Crystal	Space group	Functional	Result
InIrO4	P2/c	HSE	maximum absolute site-projected moment within Ir spheres 0.81 Bohr magnetons; maximum absolute site-projected moment within O spheres 0.19 Bohr magnetons
CaYNi₂Ge₄	Amm2	r²SCAN	interband part of Im ε(ω) at a photon energy of 0.5 eV 45; interband part of Im ε(ω) at a photon energy of 0.75 eV 32; interband part of Im ε(ω) at a photon energy of 1 eV 24; interband part of Im ε(ω) at a photon energy of 1.25 eV 16; interband part of Im ε(ω) at a photon energy of 1.5 eV 13; interband part of Im ε(ω) at a photon energy of 2 eV 13
CsAsOF₄	P2₁/c	r²SCAN	energy separation ΔE to the next valence band 0.00 eV
CsRb2OsO4	I-4m2	r²SCAN	Cs 5p PDOS per atom integrated over occupied states 5.9; normalized first moment of the occupied Cs 5p projected density of states about the VBM -8.57 eV; Rb 4p PDOS per atom integrated over occupied states 6.0; normalized first moment of the occupied Rb 4p projected density of states about the VBM -11.57 eV; Os 5d PDOS per atom integrated over occupied states 5.4; normalized first moment of the occupied Os 5d projected density of states about the VBM -4.65 eV